DFT results

MnGaGe (P4/nmm, No. 129) (uniaxial strain ∥ [100]: -2.4%) was studied in DFT (r2SCAN) (remark: doubtful), where its E_strain equals 2.094 meV/atom.

AsSeCl (C2/m) (at 2 GPa) was studied in r2SCAN+D3(BJ) (remark: without LO-TO splitting), where its maximum zone-center phonon frequency (no LO-TO splitting) equals 286 cm^-1.

Within BEEF-vdW, Sc2HfN3 (Immm) is found to have a volume of 11.6 Å^3/atom.

HfGeO4 (P-421m) was studied in WC, where its average electron effective mass equals 0.40 m0.

Ti2PtSi2 (Immm) was studied in HSEsol, where its mean density of states in a window of roughly ±0.2 eV centred on E_F equals 0.492 states/eV per atom.

Within DFT (r2SCAN), Ca2Rh3Cd (R-3m, No. 166) (lattice fixed to that of Ca2Rh3Zn) is found to have a mean nearest-neighbour distance of 2.743 angstrom and a mean distance d_avg of the 6 nearest atoms from the Cd site of 2.597 angstrom.

TaCo2Al (Fm-3m, No. 225) ((001)-plane biaxial strain: -1.5%) was studied in DFT (r2SCAN), where its calculated energy gap equals 0.00 eV.

TaNiRhZn (I-4m2, No. 119) was studied in SevenNet-l3i5 (machine-learned potential) (remark: doubtful: it relaxed to a cell whose proportions differ from the given one's by over 8%), where its min. optical phonon freq. at Γ (imag. as negative) equals 76.74 cm^-1.

Within HSEsol, Sn7Si (R3m, No. 160) ((11-20)-plane biaxial strain: -0.75%) is found to have a volume of 31.8 Å^3/atom.

Within DFT (LDA), Cs3AuSeS (R3c, No. 161) is found to have a volume of 38.5 Å^3/atom.

SrCa2Ga4 (Immm, No. 71) ((001)-plane biaxial strain: +3.6%) was studied in WC, where its mean density of states in a window of roughly ±0.2 eV centred on E_F equals 0.593 states/eV per atom.

Within DD-r2SCANH, Ca3S2Te (P-3m1, No. 164) ((0001)-plane biaxial strain: -0.75%) is found to have a calculated direct gap E_g,dir of 3.385 eV.

Within HSE06+D3(BJ), CuAg3Br4Cl4 (C2/m) (remark: doubtful) is found to have a heat of formation of -0.45 eV atom⁻¹.

AgAuZnSiTe4 (I-4, No. 82) was studied in hybrid DFT (HSE06), where its heat of formation equals -0.23 eV atom⁻¹.

CaLaAgSeTe2 (Cmcm) was studied in DFT (r2SCAN), where its volume equals 29.7 Å^3/atom.

VAl (Cmmm, No. 65) was studied in DFT-PBEsol (remark: without LO-TO splitting), where its maximum zone-center phonon frequency (no LO-TO splitting) equals 334 cm^-1.

YScV2O8 (I-4, No. 82) ((001)-plane biaxial strain: -0.75%) was studied in DFT (r2SCAN), where its strain along the (001) plane normal equals 0.724 %.

W2Mo2S7Se (P3m1, No. 156) ((0001)-plane biaxial strain: +0.75%) was studied in PBEsol+DMFT, where its largest lasting magnetic moment of any d shell in the paramagnetic regime equals 0.000 μB and its largest instantaneous d-shell magnetic moment equals 1.736 μB.

Within DFT-PBEsol, Hf4C2AsSe (P-6m2, No. 187) (remark: without LO-TO splitting) is found to have a maximum zone-center phonon frequency (no LO-TO splitting) of 573 cm^-1.

PdRuF6 (R-3, No. 148) ((0001)-plane biaxial strain: +0.5%) was studied in DFT (r2SCAN) (remark: doubtful: two programs disagree under PBEsol), where its mean density of states in a window of roughly ±0.2 eV centred on E_F equals 0.556 states/eV per atom.

Within optB88-vdW, GaAl2BP4 (P3m1) is found to have a min. optical phonon freq. at Γ (imag. as negative) of 89.26 cm^-1.

Within DFT (r2SCAN), Mg3Zn2Te5 (I-4m2, No. 119) (uniaxial strain ∥ [001]: +0.75%) is found to have an average transverse strain of -0.287 %.

Mg3Pd3In (R-3m) was studied in PET-OMat-S (machine-learned potential) (remark: without LO-TO splitting), where its maximum zone-center phonon frequency (no LO-TO splitting) equals 277 cm^-1.

Sc2PBi (P6_3/mmc, No. 194) (at a pressure of 1.5 GPa) was studied in DFT (r2SCAN), where its volume equals 22.2 Å^3/atom.